First-principles data

amorphous InGaZnO4 (cooled at 270 K/ps), Ga atom (neighbours O at 1.85, 1.86, 1.86 and 1.93 Å; nearest metal In at 3.05 Å; 2.41 Å from the defect) at an O vacancy (charge +2; the missing O was bonded to 1 In and 2 Ga; nearest metals Ga at 2.1 Å, In at 2.2 Å, Ga at 2.4 Å, Zn at 3.0 Å and Ga at 3.0 Å)
functional: LAK on r2SCAN geometries
remark: such values missed their lab check; a learned potential made the glass; includes a lasting rearrangement of the glass
C_Q (e²qQ/h) of ⁷¹Ga: 33.0 MHz
quadrupole asymmetry parameter η: 0.17

amorphous In-Ga oxide (In:Ga = 1:1), Ga atom (bonded to 4 O; 2.72 Å from the defect) at an O vacancy (charge 0; the missing O was bonded to 1 In and 2 Ga; nearest metals Ga at 1.6 Å, In at 1.6 Å, Ga at 2.7 Å, Ga at 3.0 Å and In at 3.2 Å)
functional: r²SCAN
remark: such values missed their lab check; a learned potential made the glass
C_Q (e²qQ/h) of ⁷¹Ga: -27.1 MHz
quadrupole asymmetry parameter η: 0.80

amorphous mixed oxide of indium, gallium and zinc in the atomic proportions 1:2:1, Ga atom (bonded to 4 O; 3.73 Å from the defect) at interstitial H (charge -1; as H on metal; nearest metals Zn at 1.8 Å, In at 1.9 Å, Zn at 2.8 Å, Ga at 3.0 Å and Zn at 3.2 Å)
functional: r²SCAN
remark: such values missed their lab check; a learned potential made the glass; usually not the lowest form at this charge; includes a lasting rearrangement of the glass
C_Q (e²qQ/h) of ⁷¹Ga: 17.9 MHz
quadrupole asymmetry parameter η: 0.88

amorphous In-Ga-Zn oxide (In:Ga:Zn = 1:4:1), Ga atom (neighbours O at 1.88, 1.95, 1.96 and 2.17 Å; H at 1.58 Å; nearest metal Ga at 3.06 Å; 1.58 Å from the defect) at an O vacancy holding one H (charge +1; as H on metal; the missing O was bonded to 1 In and 2 Ga; nearest metals Ga at 1.9 Å, In at 2.5 Å, Ga at 2.9 Å, Ga at 2.9 Å and Ga at 3.3 Å)
functional: r²SCAN
remark: such values missed their lab check; a learned potential made the glass
C_Q (e²qQ/h) of ⁷¹Ga: -20.4 MHz
quadrupole asymmetry parameter η: 0.87

amorphous Ga2O3, Ga atom (bonded to 5 O; 2.51 Å from the defect) at interstitial H (charge -1; as a hydroxyl; nearest metals Ga at 2.4 Å, Ga at 2.5 Å, Ga at 2.5 Å, Ga at 2.6 Å and Ga at 2.9 Å)
functional: HSE06 on r2SCAN geometries
remark: such values missed their lab check; a learned potential made the glass; metals trap two of the electrons, and in HSE06 such forms are almost never as stable as charge +1
C_Q (e²qQ/h) of ⁷¹Ga: 7.2 MHz